Simulation summary

[r2SCAN+rVV10] iodine trioxide [No. 2]: valence-band density-of-states effective mass = 8.7 m₀, Nv at 300 K = 6.4e+20 cm⁻³, splitting of the top two valence bands = 0.01 eV
[r2SCAN+U+rVV10] manganese(IV) fluoride [No. 64]: valence-band density-of-states effective mass = 8.0 m₀, Nv at 300 K = 5.6e+20 cm⁻³, separation of the two highest valence bands in the VBM spin channel = 0.28 eV